Computed values

Calculations on P substituting for C (next to 1 H) in ZnC4H2O4 [C2/c] (12.5% P) with MS1 yield a total spin magnetic moment of the cell of 1 μB and a largest on-site spin moment of 0.323 μB. Calculations on the (010) surface of AgBi2Se3Cl [P21/m] (6.1 Å film) with HISS yield a theoretical lowest direct bandgap of 2.125 eV. With LDA, we obtain for the (110) facet of monoclinic Au₃Ag₂In₂ [No. 12] (7.6 Å thin film) an electron work function of 4.46 eV. Calculations on the (100) facet of tetragonal SrPt₂Zn₄ [No. 136] (11.5 Å thin film) with HSE06 yield a DOS near EF (about ±0.2 eV) of 0.280 states/eV per atom. Calculations on the (11-20) facet of hexagonal CoWP₂ [No. 194] (6.5 Å thin film) with PBEsol (remark: doubtful) yield a DOS near EF (about ±0.2 eV) of 0.767 states/eV per atom. Calculations on triclinic Co₂Se₂BrCl [No. 2] with r²SCAN+rVV10 yield a B0 of 38 GPa. Calculations on the (110) facet of tetragonal Ru₄Rh₅ [No. 139] (11.3 Å thin film) with r²SCAN+rVV10 yield a DOS near EF (about ±0.2 eV) of 1.253 states/eV per atom. With MACE-MPA-0+D3(BJ) (machine-learned potential), we obtain for CsRbK4O2Cl2 [P4/m] an isotropic shear modulus μ (Hill approximation) of 12.39 GPa, a Young's modulus E in the Hill approximation of 31.82 GPa, an ω_max(Γ) of the simulation cell of 289.6 cm^-1, a Poisson's ratio (Hill) of 0.284, a speed of sound (longitudinal, polycrystalline) of 3.849 km/s and an aggregate shear-wave velocity VS of 2.115 km/s. Calculations on tetragonal HfMoO₄ [No. 141] with r²SCAN+rVV10 yield a largest on-site spin moment of 1.438 μB. Calculations on trigonal WSi₄C₅ [No. 156] with PBEsol yield a DOS near EF (about ±0.4 eV) of 0.203 states/eV per atom. Calculations on a neutral Ge vacancy (VGe) (site 1 of 2) in orthorhombic Nb₅SnGe₂ [No. 69] (32-site supercell) with PBEsol yield a DOS near EF (about ±0.4 eV) of 0.496 states/eV per atom. Calculations on an As dopant on a S site (AsS) (site 2 of 2) in a sheet of Mo₃S₂Se₄ (doped with 16.7% arsenic) with HISS (remark: doubtful) yield an ionization energy of 5.84 eV. With MS-PBEl, we obtain for neutral Hf on the Sb site (HfSb) (next to 3 Hf and 3 Zr) in trigonal HfZr₃Sb₂P₂ [No. 156] (32-site supercell) a DOS near EF (about ±0.4 eV) of 0.468 states/eV per atom. Calculations on tetragonal AgAl₄InSe₈ [No. 111] with AK13 yield a CBM effective mass of 0.69 mₑ. With r²SCAN+rVV10, we obtain for an As dopant on a Te site (AsTe) (next to 4 Cd) in monoclinic PbCd₃Se₂Te₂ [No. 8] (1 out of 8) (remark: doubtful) a total spin magnetic moment of the cell of 0.101 μB and a largest on-site spin moment of 0.008 μB. Calculations on a neutral W vacancy (VW) (next to 4 Nb, 2 Ta and 2 W) in tetragonal TaNb₂W₅ [No. 139] (32-atom host supercell, chemical potentials taken from the elemental phases) with r2SCAN yield an E_form of 3.55 eV.